First-principles data

RPBE on rescaled rev-vdW-DF2 geometries predicts that an interstitial fluorine impurity just beneath the (111) face of palladium (1.7 F atoms/nm², most stable site 2.15 to 4.3 Å deep) (remark: the same calculation in rev-vdW-DF2 missed its lab check on pure metals; a host atom moved far off its site) has an energy of absorption per F atom from HF gas, releasing ½ H2 gas (negative for exothermic uptake) of 3.49 eV and an energy with respect to surface-adsorbed F of 2.79 eV.